Cu3Sn in #59, D0a structure, axes b < c < a, in shear on (010) along [001], other stresses relaxed by DFT (r2SCAN) → τ_true(γ = 13.1%) 4.66 GPa, τ_true(γ = 14%) 4.42 GPa
the aqueous cleavage of the Ge-Ge bond of Ge(GeH3)(OH)2-GeH3 (a cluster model of germanium) by HF, no further explicit waters, etchant at 1 mol/L, an alternative to the lowest path found, dissociative path by LC-ωPBE-D3(BJ)/SMD//B3LYP-D4 (remark: this method missed its lab check; ωB97M-V's barriers for Ge and SiGe are far above those from measured etch rates) → Gibbs free energy barrier at 25 °C (largest rise from the reactants or any preceding minimum) 194.6 kJ/mol
pristine iridium (111) substrate, C atom (bonded to 2 H, N and C; one of 4 alike) of intact adsorbed SiH2(NEt2)2, coverage 0.63 per nm² by PBEsol ΔSCF on r2SCAN+rVV10 geometries (remark: not checked against measurements; at best metastable, as a reacted form is lower) → core-level C 1s binding-energy shift (relative to C bonded to 2 H, N and C in gaseous SiH2(NEt2)2, after adding the adsorbate-free surface's work function) -0.64 eV
(110) surface of GaAs with one OH bonded to each surface Ga and one H bonded to each surface As, recoil ejection of Ga(OH) from the surface, kick along the outward normal to the group Ga(OH) as a whole, which has 3 Ga-As bonds to the surface and whose Ga lies 1.94 Å below the highest atom, 1.35 nm² cell at 0 K, one trajectory after a recoil of 6.641 eV by r2SCAN molecular dynamics (remark: may be off, as the trajectory didn't conserve energy well) → atomic-sphere magnetic moment of the Ga(OH) group at t = 13.3 fs 0.00 μB, atomic-sphere magnetic moment of the Ga(OH) group at t = 28.3 fs 0.00 μB, atomic-sphere magnetic moment of the Ga(OH) group at t = 44.8 fs 0.00 μB, atomic-sphere magnetic moment of the Ga(OH) group at t = 62.8 fs 0.00 μB, atomic-sphere magnetic moment of the Ga(OH) group at t = 86.8 fs 0.00 μB, atomic-sphere magnetic moment of the Ga(OH) group at t = 118.3 fs 0.00 μB
bare C54-phase TiSi2(001), Ti atom (in C9H24N3Ti; bonded to 3 N, and to 2 Si and Ti of the surface) of reacted Ti(NEtMe)4 (split into C9H24N3Ti (on Si and Ti) and C3H8N (on Ti)), coverage 0.64 per nm² by PBEsol ΔSCF on r2SCAN+rVV10 geometries (remark: not checked against measurements; the thin slab distorts; the surface is metastable, as it has a lower form; other products may be lower; less sure for a transition metal in a compound) → core-level Ti 2p3/2 binding-energy shift (relative to Ti bonded to 4 N in gaseous Ti(NEtMe)4, after adding the adsorbate-free surface's work function) -1.68 eV
3C-SiC in F-43m, interstitial Si, net spin 0 μB at charge +4 and 1 μB at charge +3 by DFT (r2SCAN) (remark: depends on the cell's size; this method missed its lab check) → transition level ε(3+/4+) measured from the VBM 0.98 eV, transition level ε(3+/4+) measured down from the CBM 0.74 eV
first transition state in the aqueous cleavage of the Si-O bond of Si(OH)3-OGe(OH)3 (a cluster model of SiGe's oxide) by HF with H3PO4, 3 further explicit waters, etchant at 1 mol/L, its parts already together, associative path; at this point: Si-F forms and H transfer by ωB97M-V/SMD//B3LYP-D4 → bond order (Wiberg) of the Si–O linkage to the departing fragment 0.72, q_IAO(central Si) 1.92 e, intrinsic atomic orbital (IAO) charge of the departing oxygen -0.98 e, Wiberg bond index (WBI) for the incipient Si–F bond 0.21
rhombohedral perovskite lanthanum aluminium oxide, V_O–Ca_La pair, in its lowest form at each charge by DD-r2SCAN (remark: rough, as the host's stress is far from linear; not checked against measurements) → defect relaxation volume in charge state +1 at EF = E_VBM -2.8 Å3, relaxation volume ΔV_rel of the +1 charge state, Fermi energy at the conduction band edge -4.1 Å3, ∂E^f/∂ε_biax, (001) plane, tensile ε > 0, q = +1, EF = VBM 57 meV/%, dE_f/dε for uniaxial stress ∥ [100] (ε > 0 in tension, q = +1, EF = E_VBM, min. over orientations) -17 meV/%, upper limit over orientations of the formation energy vs. tensile strain slope, uniaxial stress along [100], charge +1, Fermi energy at the valence band edge 28 meV/%
aqueous Si-N bond-breaking etch reaction between two HF molecules and the Si(NH2)2(OH)-NH2 cluster model of SiN_x, 3 further explicit waters, etchant at 1 mol/L, its parts already together, associative path by ωB97M-V/C-PCM//B3LYP-D4 (remark: this method missed its lab check; ωB97M-V's Si-N barriers are far below those from measured etch rates) → Gibbs free energy barrier at 25 °C (largest rise from the reactants or any preceding minimum) 43.8 kJ/mol, log10 of the Eyring rate constant per bond (s⁻¹) at 25 °C and 1 M preassociated etchant 5.1
amorphous GaZnO_x (Ga/Zn = 1/2), Zn atom (neighbours O at 1.90, 1.96 and 2.00 Å; H at 1.67 Å; nearest metal Zn at 3.01 Å; 1.67 Å from the defect) at interstitial H (charge -1; as H on metal; nearest metals Zn at 1.7 Å, Zn at 1.8 Å, Zn at 2.7 Å, Zn at 3.0 Å and Zn at 3.3 Å) by DFT (r2SCAN) (remark: not checked against measurements; a learned potential made the glass; usually not the lowest form at this charge; includes a lasting rearrangement of the glass; without the cell's charged background, about 0.2 eV higher per unit of positive charge; with the core hole its sign may differ) → initial-state Zn 1s core-level binding energy shift relative to the Zn average in the defect-free film -0.09 eV, Zn 1s binding energy shift without final-state effects, relative to the same atom in the absence of the defect 0.42 eV
Co substituting for Ru at the RuAl(110)/Si-terminated 3C-SiC(111) coincidence interface, one solute atom per 1.64 nm², matched at 13:20 surface cells, rotated by 16.1°, SiC strained by 0.8% and -1.3% by DFT (PBEsol) (remark: the same calculation in r2SCAN missed its lab check; an idealized interface, with no sites tried inside the SiC; includes a transfer of charge that parted faces wouldn't have) → Rice-Wang ΔW_sep per solute, solute retained on the cleaved SiC surface (< 0 embrittling) 0.83 eV
cobalt metal(557) in #225, unreconstructed, vicinal to (111) by RPBE on rescaled PBEsol geometries (remark: not checked against measurements) → work function 4.57 eV; vs experiment: Co (fcc, Fm-3m): work function = 5 eV
Si(110) surface with each topmost Si atom bonded to one H atom, etch step H2O2(g) → H2O (near the surface, with no covalent bond to it) + O (on the site's own Si and its neighbour Si), with the surface's Si-Si parted (the first reaction of H2O2 near the Si-Si back bond of (*Si)(*SiH)2SiF), 1.25 nm² cell by rev-vdW-DF2//r2SCAN+rVV10 (remark: r2SCAN+rVV10 missed its lab check on barriers; a structure isn't fully relaxed; another bond may react more easily) → activation energy Ea with respect to the adsorbed reactant state 0.46 eV, transition-state energy relative to the separated reactants 0.19 eV, backward activation energy Ea,b 4.94 eV, effective activation energy Ea,eff (greatest rise from any state to any later state) 0.46 eV
SiO2 film on the Si(001) substrate, regular Si-Si bond with added F (charge -1; 0.3 Å into the amorphous SiO2 from the interface; nearest its centre are Si at 1.3 Å, Si at 1.7 Å and F at 1.9 Å) in a stack by PBEsol on HSE06 geometries (remark: atoms' shifts narrowly missed their lab check; one small model of the interface; the passivant doesn't stay bonded at the defect) → initial-state contribution to the defect-induced O 1s binding-energy shift of an atom 3.7 Å from the defect's center -0.80 eV, initial-state contribution to the defect-induced Si 2p binding-energy shift of an atom 3.7 Å from the defect's center -0.31 eV, initial-state contribution to the defect-induced Si 2p binding-energy shift of an atom 4.0 Å from the defect's center -0.54 eV, initial-state contribution to the defect-induced Si 2p binding-energy shift of an atom 4.1 Å from the defect's center -0.80 eV, initial-state contribution to the defect-induced Si 2p binding-energy shift of an atom 4.2 Å from the defect's center -0.36 eV, initial-state contribution to the defect-induced Si 2p binding-energy shift of an atom 4.4 Å from the defect's center -0.24 eV
Ca-Sn codoped zincblende GaN with 25% and 25% of the cations replaced, respectively, stress-free, one quasi-random Ga24Ca12Sn12N48 cell by DFT (r2SCAN) (remark: not checked against measurements) → ΔE relative to wurtzite 56.4 meV per formula unit
elemental ruthenium in #194, point defect Be_Ru by DFT (r2SCAN) → Be Bader charge 1.43 e, Be magnetic moment 0 μB, V_rel -3.0 Å3, d_min(Be-Ru) 2.62 Å